Calculated properties

| crystal | space group | case | theory | DD-RSH-CAM formation energy of H_i⁺ at the VBM referenced to H2 gas [eV] |
|---|---|---|---|---|
| Mg4CdO5 | C2/m | hydrogen interstitial defect | the study of a defect in DD-RSH-CAM (with r2SCAN's lattice and size correction) | -2.19 |
| Ca2AlSbO6 | P2_1/c | hydrogen interstitial defect | the study of a defect in DD-RSH-CAM (with r2SCAN+rVV10's lattice and size correction) | -2.79 |
| GaAlGe5O13 | P-1 | hydrogen interstitial defect | the study of a defect in DD-RSH-CAM (with r2SCAN+rVV10's lattice and size correction) | -3.50 |
| Ca2GaSbO6 | R3 | hydrogen interstitial defect | the study of a defect in DD-RSH-CAM (with r2SCAN+rVV10's lattice and size correction) | -3.66 |
| cadmium metaarsenate (CdAs2O6) | P321 | hydrogen interstitial defect | the study of a defect in DD-RSH-CAM (with r2SCAN+rVV10's lattice and size correction) | -3.90 |
| aluminum antimonate (AlSbO4) | I4_1md | hydrogen interstitial defect | the study of a defect in DD-RSH-CAM (with r2SCAN+rVV10's lattice and size correction) | -3.00 |